## H$_3$Zr (#223)
r2SCAN results
density: 5.48 g/cm³
energy above competing phases: 72 meV/atom
cohesive energy: 3.58 eV/atom
states at Fermi level: 0.21 per eV per atom

## CdI2-type Se$_2$Zr
r2SCAN+rVV10 results
density: 5.38 g/cm³
cohesive energy: 5.36 eV/atom
observed: density = 5.48 g/cm³ (hexagonal), cohesive energy = 5.09 eV per atom (heats of formation)